DFT results

## otherwise H-covered Si0.25Ge0.75(001)-2×1, reaction Si2H6(g) → SiH3* + SiH3* (dissociative adsorption) at the two atoms of one dimer (bare Si and bare Si), 2.51 nm² cell
HSE06-D3(BJ)//r2SCAN+rVV10 with a ωB97M-V cluster correction results
remark: not checked against measurements; one random arrangement of the alloy
adsorption energy before reaction (negative if bound): -0.56 eV
reaction energy (from the separated reactants to the product): -2.75 eV

## otherwise hydrogen-terminated Si(110) surface, reaction Ge2H6(g) → GeH3* + GeH3* (dissociative adsorption) at two bonded surface atoms (bare Si and bare Si), 1.25 nm² cell
r2SCAN+rVV10 results
Ge-Si distance at the transition state (a bond that the reaction forms, shorter of two): 2.70 Å
Ge-Si distance at the transition state (a bond that the reaction forms, longer of two): 2.72 Å
Ge-Ge distance at the transition state (a bond that the reaction breaks): 2.53 Å
lower bound on the transition state's imaginary frequency: 130 cm-1

## the reaction Ta(CH3)3Cl* + AlH(CH3)2Cl* → Ta(CH3)4Cl* + AlH(CH3)Cl* on Al-terminated Al3Ta(110)
harmonic transition-state theory on rev-vdW-DF2 results
remark: this method missed its lab check on barriers; close to its periodic image, so may depend on the cell's size
log10 of the forward rate constant in s⁻¹ (200 °C, per site at unit coverages): -9.7
log10 of the forward rate constant in s⁻¹ (300 °C, per site at unit coverages): -6.1
log10 of the forward rate constant in s⁻¹ (400 °C, per site at unit coverages): -3.5
log10 of the backward rate constant in s⁻¹ (300 °C, per site at unit coverages): 1.0

## low-density a-InGaZnO$_{4}$ (ρ = 5.53 g/cm³), In atom (bonded to 6 O; 2.82 Å from the defect) at interstitial H (charge -1; as a hydroxyl; nearest metals Ga at 2.3 Å, Zn at 2.6 Å, In at 2.8 Å, In at 2.8 Å and Zn at 2.9 Å)
LAK on r2SCAN geometries results
remark: such values missed their lab check, which had only other elements; a learned potential made the glass; it may ionize in a larger cell; metals trap two of the electrons, and in HSE06 such forms are almost never as stable as charge +1; includes a lasting rearrangement of the glass
quadrupole coupling C_Q of ¹¹⁵In: -154 MHz

## aqueous oxidation of the Si-Si bond of SiH-Si at a corner of a ten-atom cage cut from silicon and capped with H, as on a (111) face (a cluster model of silicon) by HO2⁻, 3 further explicit waters, etchant at 1 mol/L, multistep oxidation
ωB97M-V/SMD//B3LYP-D4 results
remark: this method missed its lab check
electronic energy of the reactant complex relative to the separated reactants: -33.9 kJ/mol
electronic energy of the first transition state relative to the separated reactants (Si-O forms): -22.1 kJ/mol
electronic energy of the intermediate relative to the separated reactants (with the bond whole): -47.5 kJ/mol
electronic energy of the second transition state relative to the separated reactants (Si-O forms, Si-Si breaks and O-O breaks): -13.8 kJ/mol
electronic energy of the product complex relative to the separated reactants: -519.0 kJ/mol

## gas-phase abstraction pathway from TiBr$_{4}$ + CH$_{3}$ to TiBr$_{3}$ + CH$_{3}$Br
transition-state theory with Eckart tunneling on ωB97M-V//ωB97X-D3(BJ) results
remark: not checked against measurements
log10 of the reaction probability per collision (100 °C, high-pressure limit): -7.0
log10 of the reaction probability per collision (200 °C, high-pressure limit): -6.1
log10 of the reaction probability per collision (300 °C, high-pressure limit): -5.5
log10 of the reaction probability per collision (400 °C, high-pressure limit): -5.1

## clean NiSi(010) (Pnma setting, b the shortest axis), surface Ni atom (bonded to 4 Si, and to Si of the adsorbate; level with the adsorbate-free surface's top heavy atom) beside reacted SiF2 (split into FSi (on Ni and Si) and F (on Si)), coverage 0.89 per nm²
RPBE ΔSCF on r2SCAN+rVV10 geometries results
remark: its lab check passed, but had no case like this; the thin slab distorts; the surface is metastable, as it has a lower form; its calibration, in a metal, may not carry over; other products may be lower
core-level Ni 2p3/2 binding energy (from the Fermi level, calibrated to one measured line): 853.30 eV

## the gas-phase reaction PdMe2(PMe3)2 → PdMe(PMe3)2 + Me
a collision-limit estimate on ωB97M(2)//PBE0-D3(BJ) results
remark: not checked against measurements
log10 of an upper bound on the high-pressure rate constant in s⁻¹ (200 °C): -7.1
log10 of an upper bound on the high-pressure rate constant in s⁻¹ (300 °C): -2.5
log10 of an upper bound on the high-pressure rate constant in s⁻¹ (400 °C): 0.7